DFT results

DFT (r2SCAN) run on hexagonal Sc-Ni-Ga compound ScNi3Ga2 (space group P6/mmm) finished: imaginary part of the interband dielectric function at 3 eV = 15, imaginary part of the interband dielectric function at 5 eV = 5.9
DFT (r2SCAN) run on tetragonal Hf-Au compound Hf3Au4 (space group I4/mmm) finished: imaginary part of the interband dielectric function at 3 eV = 18, imaginary part of the interband dielectric function at 5 eV = 11
DFT (r2SCAN) run on BaZnSn4 (space group Cmcm) finished: imaginary part of the interband dielectric function at 0.5 eV = 56, imaginary part of the interband dielectric function at 0.75 eV = 40, imaginary part of the interband dielectric function at 1 eV = 45, imaginary part of the interband dielectric function at 1.25 eV = 38, imaginary part of the interband dielectric function at 1.5 eV = 32, imaginary part of the interband dielectric function at 2 eV = 22
DFT (r2SCAN) run on dhcp Pr (space group P63/mmc) finished: imaginary part of the interband dielectric function at 0.5 eV = 62, imaginary part of the interband dielectric function at 0.75 eV = 44, imaginary part of the interband dielectric function at 1 eV = 47, imaginary part of the interband dielectric function at 1.25 eV = 39, imaginary part of the interband dielectric function at 1.5 eV = 28, imaginary part of the interband dielectric function at 2 eV = 21
DFT (r2SCAN) run on La2Pt4InSn (space group P-3m1) finished: imaginary part of the interband dielectric function at 3 eV = 11, imaginary part of the interband dielectric function at 5 eV = 8.6
DFT (r2SCAN) run on trigonal La-Cu-Zn compound La3Cu8Zn (space group P3m1) finished: imaginary part of the interband dielectric function at 0.5 eV = 93, imaginary part of the interband dielectric function at 0.75 eV = 71, imaginary part of the interband dielectric function at 1 eV = 47, imaginary part of the interband dielectric function at 1.25 eV = 37, imaginary part of the interband dielectric function at 1.5 eV = 31, imaginary part of the interband dielectric function at 2 eV = 20
DFT (r2SCAN) run on Cu2Sn (space group Fd-3m) finished: imaginary part of the interband dielectric function at 3 eV = 11, imaginary part of the interband dielectric function at 5 eV = 6.7
DFT (r2SCAN) run on Ba3Rh4In2 (space group C2/m) finished: imaginary part of the interband dielectric function at 0.5 eV = 45, imaginary part of the interband dielectric function at 0.75 eV = 34, imaginary part of the interband dielectric function at 1 eV = 27, imaginary part of the interband dielectric function at 1.25 eV = 21, imaginary part of the interband dielectric function at 1.5 eV = 21, imaginary part of the interband dielectric function at 2 eV = 15
DFT (r2SCAN) run on monoclinic Ca-Pd-Al compound Ca3Pd4Al2 (space group C2/m) finished: imaginary part of the interband dielectric function at 3 eV = 5.9, imaginary part of the interband dielectric function at 5 eV = 4.2
DFT (r2SCAN) run on V4AlGeC2 (space group P-6m2) finished: imaginary part of the interband dielectric function at 3 eV = 13, imaginary part of the interband dielectric function at 5 eV = 16
DFT (r2SCAN) run on trigonal Ti8Al4C3O (space group P-3m1) finished: imaginary part of the interband dielectric function at 0.5 eV = 43, imaginary part of the interband dielectric function at 0.75 eV = 36, imaginary part of the interband dielectric function at 1 eV = 29, imaginary part of the interband dielectric function at 1.25 eV = 25, imaginary part of the interband dielectric function at 1.5 eV = 19, imaginary part of the interband dielectric function at 2 eV = 17
DFT (r2SCAN) run on orthorhombic zirconium arsenide Zr2As (space group Pnma) finished: imaginary part of the interband dielectric function at 0.5 eV = 47, imaginary part of the interband dielectric function at 0.75 eV = 46, imaginary part of the interband dielectric function at 1 eV = 36, imaginary part of the interband dielectric function at 1.25 eV = 29, imaginary part of the interband dielectric function at 1.5 eV = 27, imaginary part of the interband dielectric function at 2 eV = 19